[DFT-LDA] Si₃C in Imm2, #44, (110) slab, 6.5 Å film: electronic density of states near the Fermi level (within about 0.2 eV) = 0.272 states/eV per atom
[DFT (PBEsol)] In₂AuSb₃ in Imm2, #44, (010) slab, 20.9 Å film: electronic density of states near the Fermi level (within about 0.2 eV) = 0.518 states/eV per atom
[DFT-LDA] hexagonal close-packed elemental lithium, (0001) slab, 10.0 Å film: electronic density of states near the Fermi level (within about 0.2 eV) = 0.527 states/eV per atom
[r2SCAN meta-GGA] TiP-type hafnium monophosphide in P6₃/mmc, #194, (11-20) slab, 7.3 Å film: electronic density of states near the Fermi level (within about 0.2 eV) = 0.516 states/eV per atom
[DFT (PBE)] NbW₄ in Fmmm, #69: electronic density of states near the Fermi level (within about 0.2 eV) = 0.410 states/eV per atom
[DFT-LDA] TaSnSe₄ in P2/m, #10: electronic density of states near the Fermi level (within about 0.2 eV) = 0.448 states/eV per atom
[rev-vdW-DF2] AlCu in R-3m, #166, (10-11) slab, 9.6 Å film (remark: doubtful): electronic density of states near the Fermi level (within about 0.2 eV) = 0.310 states/eV per atom
[DFT (PBE)] Hf₂Nb₃ in Fmmm, #69, (010) slab, 7.4 Å film: electronic density of states near the Fermi level (within about 0.2 eV) = 1.537 states/eV per atom
[r2SCAN meta-GGA] Ti₂HfCN₂ in Imm2, #44, (010) slab, 8.7 Å film: electronic density of states near the Fermi level (within about 0.2 eV) = 0.298 states/eV per atom
[r2SCAN meta-GGA] Sc₂Ni₂Sn in P4/mbm, #127, (100) slab, 3.5 Å film: electronic density of states near the Fermi level (within about 0.2 eV) = 0.687 states/eV per atom
[DFT (PBEsol)] zirconium diphosphide (ZrP₂) in Pnma, #62, (010) slab, 3.5 Å film (remark: doubtful): electronic density of states near the Fermi level (within about 0.2 eV) = 0.298 states/eV per atom
[DFT-LDA] HfZrTi₂Se₈ in P2/m, #10, atomically thin sheet, 2 layers (remark: doubtful): electronic density of states near the Fermi level (within about 0.2 eV) = 0.169 states/eV per atom
[DFT (PBE)] SnGe₂ in P3m1, #156: electronic density of states near the Fermi level (within about 0.2 eV) = 0.074 states/eV per atom
[r2SCAN meta-GGA] PtZnSn₂ in P-3m1, #164: electronic density of states near the Fermi level (within about 0.2 eV) = 0.388 states/eV per atom, average electron speed at the Fermi level = 9.363 10⁵ m/s
[DFT (PBEsol)] Co₃Ni₂ in C2/m, #12, (001) slab, 3.9 Å film: electronic density of states near the Fermi level (within about 0.2 eV) = 1.532 states/eV per atom, degree of spin polarisation around EF = -80.36 %, largest atomic spin magnetic moment = 1.834 Bohr magnetons
[DFT-LDA] rocksalt titanium(III) nitride in Fm-3m, #225: electronic density of states near the Fermi level (within about 0.2 eV) = 0.405 states/eV per atom, average electron speed at the Fermi level = 7.264 10⁵ m/s
[r2SCAN meta-GGA] rocksalt columbium carbide, (001) slab, 9.0 Å film: electronic density of states near the Fermi level (within about 0.2 eV) = 0.371 states/eV per atom
[r2SCAN meta-GGA] Be₂GaTi₃ in P-3m1, #164: electronic density of states near the Fermi level (within about 0.2 eV) = 0.685 states/eV per atom
[DFT-LDA] rock-salt HfN in Fm-3m, (110) surface, 4.8 Å film: electronic density of states near the Fermi level (within about 0.2 eV) = 0.661 states/eV per atom
[DFT-LDA] Ti₃CuAl₂ in P2/m, #10, (001) slab, 20.4 Å film: electronic density of states near the Fermi level (within about 0.2 eV) = 1.200 states/eV per atom, largest atomic spin magnetic moment = 0.000 Bohr magnetons
[DFT (PBEsol)] HfCoNiSi₂ in I-4m2, #119, (100) slab, 7.5 Å film: electronic density of states near the Fermi level (within about 0.2 eV) = 0.783 states/eV per atom
[DFT (PBEsol)] TiC, (001) film, about 13 Å thick, with Zr for the outermost Ti: electronic density of states near the Fermi level (within about 0.2 eV) = 0.198 states/eV per atom
[RPBE] L10 NiFe in P4/mmm, (110) surface, 7.0 Å film: electronic density of states near the Fermi level (within about 0.2 eV) = 1.000 states/eV per atom, degree of spin polarisation around EF = -71.29 %, largest atomic spin magnetic moment = 2.908 Bohr magnetons
[DFT (PBE)] RuRh₅ in C2/m, #12, (100) slab, 22.7 Å film: electronic density of states near the Fermi level (within about 0.2 eV) = 1.183 states/eV per atom
[DFT-LDA] B2 NiAl in Pm-3m, (110) surface, 12.3 Å film: electronic density of states near the Fermi level (within about 0.2 eV) = 0.488 states/eV per atom
[vdW-DF2] TaMoN in P4/nmm, #129, (100) slab, 6.1 Å film: electronic density of states near the Fermi level (within about 0.2 eV) = 0.738 states/eV per atom
[DFT (PBEsol)] dichromium tritelluride (Cr₂Te₃) in R-3, #148, (11-20) slab, 10.2 Å film: electronic density of states near the Fermi level (within about 0.2 eV) = 0.485 states/eV per atom, degree of spin polarisation around EF = 92.64 %, largest atomic spin magnetic moment = 3.074 Bohr magnetons
[DFT-LDA] orthorhombic NiGe in Pnma, (010) surface, 6.9 Å film: electronic density of states near the Fermi level (within about 0.2 eV) = 0.495 states/eV per atom
[DFT-LDA] HfNbSe4 in P2/m: electronic density of states near the Fermi level (within about 0.2 eV) = 0.418 states/eV per atom
[AM05] LiBi in P4/mmm, (110) surface, 18.8 Å film: electronic density of states near the Fermi level (within about 0.2 eV) = 0.443 states/eV per atom
[AM05] MnP-type NiSi in Pnma, (001) surface, 11.2 Å film: electronic density of states near the Fermi level (within about 0.2 eV) = 0.385 states/eV per atom
[DFT (PBE)] HgTe in I-4m2, (100) surface, 5.9 Å film: electronic density of states near the Fermi level (within about 0.2 eV) = 0.389 states/eV per atom